[rev-vdW-DF2] OH adsorbed on Ir(111) precovered with 2.9 PF3 per nm², 1.03 nm² cell: adsorbate net charge from Bader charge analysis = -0.39 e, ΔΦ (after minus before adsorption) = -0.09 eV, highest harmonic vibrational frequency of the adsorbate = 3550 cm⁻¹
[rev-vdW-DF2] CH₃O(ads) on Mo(321) precovered with cyclopentadienyl (Cp) groups at 2.4 per nm², 1.67 nm² cell (remark: the layer has a lower arrangement that the search missed): adsorbate net charge from Bader charge analysis = -0.63 e, ΔΦ (after minus before adsorption) = -0.04 eV, highest harmonic vibrational frequency of the adsorbate = 2963 cm⁻¹
[rev-vdW-DF2] Al(CH₃)₂/RuAl(100) (Al-terminated) with 2.5 EtCp/nm² preadsorbed, 1.61 nm² cell (remark: the layer rearranges into a higher form than its reference, and a lower one may exist; an adsorbed state may be short-lived; the search may have missed a lower arrangement of the layer): adsorbate net charge from Bader charge analysis = 0.46 e, ΔΦ (after minus before adsorption) = 0.12 eV, highest harmonic vibrational frequency of the adsorbate = 3024 cm⁻¹
[rev-vdW-DF2] SiCl₃ on PF₃-precovered (2.9 nm⁻²) Ni-terminated δ-Ni₂Si(100), b<a<c, 1.05 nm² cell: adsorbate net charge from Bader charge analysis = -0.01 e, ΔΦ (after minus before adsorption) = 0.13 eV, highest harmonic vibrational frequency of the adsorbate = 533 cm⁻¹
[rev-vdW-DF2] HCl adsorbed on Al-terminated Al₃Ti(110) precovered with 11.4 Cl per nm², 1.4 nm² cell (remark: the surface itself rearranges; the layer rearranges into a lower form than its reference; an adsorbed state may be short-lived; the layer has a lower arrangement that the search missed; may include a further rebuilding of the surface): adsorbate net charge from Bader charge analysis = -0.02 e, ΔΦ (after minus before adsorption) = 0.14 eV, highest harmonic vibrational frequency of the adsorbate = 2663 cm⁻¹
[rev-vdW-DF2] atomic Al on Rh(100): adsorbate net charge from Bader charge analysis = 1.32 e, ΔΦ upon adsorption (1 adsorbate per 1.16 nm²) = -0.28 eV, highest harmonic vibrational frequency of the adsorbate = 276 cm⁻¹
[rev-vdW-DF2] Al(N(CH3)2)3 adsorbed on Al-terminated θ-CuAl2(001) precovered with 6.6 I per nm², 1.83 nm² cell: adsorbate net charge from Bader charge analysis = 0.06 e, ΔΦ (after minus before adsorption) = -0.21 eV, highest harmonic vibrational frequency of the adsorbate = 3009 cm⁻¹
[rev-vdW-DF2] AlH(CH₃)₂ adsorbate on Al/Ni-terminated NiAl(110) with a preadsorbed Me-amd density of 3.0 nm⁻², 1.64 nm² cell, Me-amd: N,N'-dimethylacetamidinate: adsorbate net charge from Bader charge analysis = -0.04 e, ΔΦ (after minus before adsorption) = 0.17 eV, highest harmonic vibrational frequency of the adsorbate = 3030 cm⁻¹
[r²SCAN+rVV10] OH adsorbed on Si(111), with one OH on each top Si atom, coverage 0.87 per nm², intact (remark: an idealized termination; a bond of the surface opens; some Bader basins are ill defined): Q_Bader(adsorbate), net = -0.83 e
[rev-vdW-DF2] adsorbed COOH on Ru(101̄5) bearing 0.6 preadsorbed 4-isopropyltoluene (p-cymene) molecules per nm², 1.69 nm² cell, cymene: p-cymene (remark: the search may have missed a lower arrangement of the layer): adsorbate net charge from Bader charge analysis = -0.49 e, ΔΦ (after minus before adsorption) = 0.24 eV, highest harmonic vibrational frequency of the adsorbate = 3389 cm⁻¹
[r²SCAN+rVV10] RuO₄/monoclinic HfO₂(001) adsorption system, bare surface, coverage 0.95 per nm², intact (remark: the surface is metastable, as it has a lower form; a bond of the surface opens): Q_Bader(adsorbate), net = -1.16 e, vacuum-level change caused by the adsorbate = 0.07 eV
[rev-vdW-DF2] Si₂Cl₆ adsorbed on Si-terminated Mo₃Si(110) with 8.9 × 10¹⁴ atoms/cm² of predeposited Si, 1.35 nm² cell: adsorbate net charge from Bader charge analysis = -0.07 e, ΔΦ (after minus before adsorption) = -0.08 eV, highest harmonic vibrational frequency of the adsorbate = 581 cm⁻¹
[r²SCAN+rVV10] PH3 adsorbed on hydroxylated monoclinic ZrO2(-111), with 2.3 terminal OH, 2.3 bridging OH and 2.3 H2O per nm², coverage 0.75 per nm², intact: Q_Bader(adsorbate), net = 0.07 e, vacuum-level change caused by the adsorbate = -0.30 eV
[rev-vdW-DF2] atomic H adsorbed on Si-terminated MnP-type RhSi(011) (axes b < a < c) precovered with 8.8 CH3 per nm², 1.58 nm² cell (remark: the layer has a lower arrangement that the search missed; the search may have missed a lower arrangement of the layer): adsorbate net charge from Bader charge analysis = -0.11 e, ΔΦ (after minus before adsorption) = -0.02 eV, highest harmonic vibrational frequency of the adsorbate = 1889 cm⁻¹
[rev-vdW-DF2] Ni(dmap)2 adsorbed on Ni/Si-terminated NiSi(111) precovered with 2.6 H per nm², 1.54 nm² cell, dmap: 1-dimethylamino-2-propoxide: adsorbate net charge from Bader charge analysis = -1.58 e, ΔΦ (after minus before adsorption) = -1.30 eV, highest harmonic vibrational frequency of the adsorbate = 3069 cm⁻¹
[rev-vdW-DF2] adsorbed RhCl₃ on RhAl(110) (mixed Al/Rh termination, H precoverage 11.9 nm⁻²), 1.01 nm² cell (remark: it may split as it lands): adsorbate net charge from Bader charge analysis = -1.76 e, ΔΦ (after minus before adsorption) = 0.43 eV, highest harmonic vibrational frequency of the adsorbate = 298 cm⁻¹
[rev-vdW-DF2] SiH2CH3 adsorbed on Si-terminated C54-TiSi2(111) precovered with 8.8 Br per nm², 1.36 nm² cell (remark: the surface itself rearranges; the layer rearranges into a higher form than its reference, and a lower one may exist; an adsorbed state may be short-lived; the layer has a lower arrangement that the search missed; the search may have missed a lower arrangement of the layer; may include a further rebuilding of the surface; the layer is metastable): adsorbate net charge from Bader charge analysis = 0.28 e, ΔΦ (after minus before adsorption) = -0.23 eV, highest harmonic vibrational frequency of the adsorbate = 3043 cm⁻¹
[r²SCAN+rVV10] GeH4 adsorbed on a free monolayer of WS2, coverage 0.72 per nm², intact: Q_Bader(adsorbate), net = 0.00 e, vacuum-level change caused by the adsorbate = -0.01 eV
[rev-vdW-DF2] Al(Me-amd)(C2H5) adsorbed on Al/Cu-terminated η2-CuAl(001) (axes b < c < a), Me-amd: N,N'-dimethylacetamidinate: adsorbate net charge from Bader charge analysis = -0.99 e, ΔΦ upon adsorption (1 adsorbate per 1.23 nm²) = -0.49 eV, highest harmonic vibrational frequency of the adsorbate = 3008 cm⁻¹
[rev-vdW-DF2] SiH₂I₂ coadsorbed with a pre-existing acetylacetonate adlayer (2.6 acac per nm²) on a Co/Si-terminated CoSi(100) slab, 1.56 nm² cell, acac: acetylacetonate (remark: it may split as it lands): adsorbate net charge from Bader charge analysis = -0.22 e, ΔΦ (after minus before adsorption) = 0.10 eV, highest harmonic vibrational frequency of the adsorbate = 2059 cm⁻¹
[r²SCAN+rVV10] F₂ on the α-cristobalite SiO₂(101) facet with 4.9 F atoms per nm², coverage 0.61 per nm², intact: Q_Bader(adsorbate), net = -0.01 e, vacuum-level change caused by the adsorbate = -0.02 eV
[r²SCAN+rVV10] DMA/GaP(110), bare surface, coverage 0.80 per nm², intact: Q_Bader(adsorbate), net = 0.11 e, vacuum-level change caused by the adsorbate = -0.81 eV
[rev-vdW-DF2] HCl adsorbed on Si-terminated NiSi2(111) precovered with 5.2 Cl per nm², 1.15 nm² cell: adsorbate net charge from Bader charge analysis = 0.03 e, ΔΦ (after minus before adsorption) = -0.07 eV, highest harmonic vibrational frequency of the adsorbate = 2572 cm⁻¹
[r²SCAN+rVV10] InMe3 adsorbed on AlN(10-10), with one OH on each top Al and one H on each top N, coverage 1.08 per nm², intact (remark: the surface is metastable, as it has a lower form): Q_Bader(adsorbate), net = -0.03 e, vacuum-level change caused by the adsorbate = 0.44 eV
[r²SCAN+rVV10] CH₄/anatase-TiO₂(001), clean surface, coverage 0.78 per nm², intact (remark: the real surface's reconstruction is left out; the surface is metastable, as it has a lower form): Q_Bader(adsorbate), net = -0.01 e, vacuum-level change caused by the adsorbate = -0.06 eV
[rev-vdW-DF2] adsorbed atomic H on Si-terminated, (112)-oriented tetragonal WSi₂ predosed with O to a coverage of 12.9 × 10¹⁴ atoms/cm², 1.24 nm² cell (remark: the surface itself rearranges; may include a further rebuilding of the surface): adsorbate net charge from Bader charge analysis = -0.31 e, ΔΦ (after minus before adsorption) = -0.05 eV, highest harmonic vibrational frequency of the adsorbate = 1820 cm⁻¹
[rev-vdW-DF2] Co(Me-amd)2 adsorbed on Si-terminated CoSi2(111) precovered with 6.1 Co per nm², 1.49 nm² cell, Me-amd: N,N'-dimethylacetamidinate: adsorbate net charge from Bader charge analysis = -0.33 e, ΔΦ (after minus before adsorption) = -1.30 eV, highest harmonic vibrational frequency of the adsorbate = 3041 cm⁻¹
[r²SCAN+rVV10] O₂ on the clean (112̄0) surface of 4H-polytype SiC, coverage 0.93 per nm², intact: Q_Bader(adsorbate), net = -1.38 e, vacuum-level change caused by the adsorbate = 0.25 eV, adsorbate magnetic moment, Hirshfeld spin analysis, magnitude = 0.00 Bohr magnetons
[rev-vdW-DF2] adsorbed C atom on the Si-terminated (112) surface of tetragonal MoSi₂ carrying 9.7 preadsorbed CO per nm², 1.24 nm² cell (remark: the surface itself rearranges; an adsorbed state may be short-lived; the layer has a lower arrangement that the search missed; may include a further rebuilding of the surface): adsorbate net charge from Bader charge analysis = -2.44 e, ΔΦ (after minus before adsorption) = -0.30 eV, highest harmonic vibrational frequency of the adsorbate = 824 cm⁻¹
[r²SCAN+rVV10] Ti(OiPr)4 adsorbed on bare Ti(0001), coverage 0.64 per nm², intact (remark: partly dissociated, with a bond stretched by over 18%; the slab's magnetism is unchecked; the slab's magnetism is probably much exaggerated; at best metastable, as a reacted form is lower in r2SCAN+rVV10; some Bader basins are ill defined): Q_Bader(adsorbate), net = -2.06 e
[r²SCAN+rVV10] dicobalt hexacarbonyl tert-butylacetylene adsorbed on GaN(0001), with NH2 on three in four of the top Ga atoms and NH3 on the rest, coverage 0.95 per nm², intact (remark: the slab has an unscreened polarization field): Q_Bader(adsorbate), net = -0.06 e, vacuum-level change caused by the adsorbate = 0.34 eV
[rev-vdW-DF2] SiH₂Cl adsorbed on Si-terminated TaSi₂(101̄2) precovered with 6.5 I per nm², 1.53 nm² cell (remark: an adsorbed state may be short-lived; the search may have missed a lower arrangement of the layer): adsorbate net charge from Bader charge analysis = -0.24 e, ΔΦ (after minus before adsorption) = 0.09 eV, highest harmonic vibrational frequency of the adsorbate = 2194 cm⁻¹